Computed values

- tetragonal ZrRhAu(110) surface in No. 107, film thickness 12.1 Å: WC N(E) within ~0.2 eV of E_F 0.614 states/eV per atom
- RbMgCrBr6 in P312, (11-20) surface, 6.6 Å film: hybrid DFT (HSE06) surface formation energy 0.16 J/m²
- Ca2RhPt3Sn4 in P-4m2, neutral Ca vacancy, 30-atom cell, from the pure elements: rev-vdW-DF2 (remark: doubtful: it includes the strain energy of another functional's geometry) defect formation energy 3.01 eV
- BaFeN3 in C2/m: DFT (r2SCAN) lattice parameter a 11.43 Å, b 4.585 Å, lattice constant c 7.287 Å, crystal density 4.117 g/cm3, average nearest-neighbour interatomic distance 1.725 Å, angle between the a and c axes of the conventional cell 96.29 deg
- Y3PdCu2 in P4/mmm, (110) surface, 4.9 Å film: HISS (remark: doubtful: it includes the strain energy of another functional's geometry) surface formation energy 1.05 J/m²
- Cd3SSeTe in P63mc: mBEEF directionally averaged hole effective mass (harmonic mean) 0.357 m0
- SrPd4In6 in I-42m, (001) surface, 10.0 Å film: r2SCAN+D3(BJ)-ATM WF 4.20 eV
- Ta5Nb2 in I4/mmm: DFT-PBEsol lowest q = 0 optical phonon frequency ν_opt (minus sign if imaginary) 44.45 1/cm
- RuIrNi2Al4 in R-3m, Pt substituting for Ir, 1 in 4: hybrid DFT (HSE06) substitutional energy -0.04 eV
- orthorhombic Ag2GeSSe2(010) surface in No. 36, film thickness 3.6 Å: hybrid DFT (HSE06) ionization energy 5.98 eV
- BaTeO4 in P21/c, (001) surface, 13.5 Å film: PBEsol+D3(BJ) (remark: doubtful: it includes the strain energy of another functional's geometry) surface formation energy 0.72 J/m²
- SC16 GaAs in Pa-3, Mo substituting for Ga, 1 in 16: DFT-PBEsol (remark: doubtful) substitutional energy 2.13 eV
- SnPt2Se6, Pb substituting for Sn in a sheet, 1 in 4: r2SCAN-L (remark: doubtful: it includes the strain energy of another functional's geometry) substitutional energy 0.85 eV
- orthorhombic In5AlAs3Sb3 in No. 38: DFT (LDA) N(E) within ~0.4 eV of E_F 0.358 states/eV per atom
- TiPdGe in P-62m, Pb substituting for Pd, 1 in 9: PET-OMat-S (machine-learned potential) substitutional energy 2.98 eV
- triclinic AgIn6Au5Sn3 in No. 1, Bi at the In position (Bi_{In}) (site 1 of 6), 1 out of 12: DFT-PBEsol lattice parameter a 4.599 Å, b 8.061 Å, lattice constant c 10.39 Å, average distance from the impurity site to the 10 nearest atoms 3.162 Å, volumetric strain based on volume per atom 1.178 %
- orthorhombic Sc5GaN6 in No. 47, neutral Sc vacancy (V_{Sc}) (site 1 of 3), vs. pure elements, 48 atoms/cell: DFT-PBEsol defect formation energy 9.21 eV
- tetragonal BaBiS2F in No. 129: r2SCAN+SOC directionally averaged hole effective mass (harmonic mean) 0.325 m0
- rhombohedral Sr4HfO6 in No. 167, neutral Sr vacancy (V_{Sr}) (8-fold site), cell size N_atoms = 44: AM05 total magnetization of the cell 2 μ_B, largest local spin magnetic moment μ_spin 0.313 μ_B
- cubic Pd4Al in No. 198, Ni at the Pd position (Ni_{Pd}) (site 1 of 2), 3.12% Ni substitution: HSE12 N(E) within ~0.4 eV of E_F 0.280 states/eV per atom
- BeCdSSe in P3m1, (11-20) surface, 9.5 Å film: r2SCAN+rVV10 (remark: doubtful: it includes the strain energy of another functional's geometry) surface formation energy 0.15 J/m²
- Ta2MoZn in P4/mmm, neutral Zn vacancy, 32-atom cell, from the pure elements: DFT-PBEsol defect formation energy 2.33 eV
- orthorhombic Y4Sc3InN8 in No. 44, Hf at the Y position (Hf_{Y}) (site 4 of 4), 1 out of 8: AM05 (remark: doubtful: it includes the strain energy of another functional's geometry) substitutional energy -0.79 eV
- MgZn4O5 in Immm, (010) surface, 6.4 Å film: r2SCAN+D3(BJ) surface formation energy 1.15 J/m²
- orthorhombic Pt2GeSi(100) surface in No. 26, film thickness 9.1 Å: DFT-PBEsol surface formation energy 1.51 J/m²
- tetragonal EuCoGe3(100) surface in No. 107, film thickness 6.4 Å: hybrid DFT (HSE06) calculated E_g 0.00 eV
- monoclinic LiRuPb2O6 in No. 14, S at the O position (S_{O}) (site 3 of 3), 1 out of 24: DFT-PBEsol (remark: doubtful) substitutional energy 2.21 eV
- rhombohedral Ge2STe(11-20) surface in No. 160, film thickness 8.0 Å: DFT-PBEsol electron affinity (EA) 4.11 eV
- Cu4Al2InGaO8 in C2/m: DFT (r2SCAN) directionally averaged hole effective mass (harmonic mean) 1.081 m0, mixing energy relative to Cu2AlGaO4 and Cu2AlInO4 in the P2/m structure 15.43 meV atom⁻¹
- Sc3NbO in Pm-3m, neutral O vacancy, 40-atom cell: DFT-PBEsol N(E) within ~0.4 eV of E_F 1.047 states/eV per atom
- Y2NiSi2 in C2/m: DFT (r2SCAN) (remark: doubtful: it includes the strain energy of another functional's geometry) formation energy from the elements -0.86 eV per atom
- tetragonal VRh6Ga in No. 123, neutral Rh vacancy (Vac_{Rh}) (next to 2 Ga, 8 Rh and 2 V), vs. pure elements, 32 atoms/cell: PET-OMat-S (machine-learned potential) defect formation energy 1.87 eV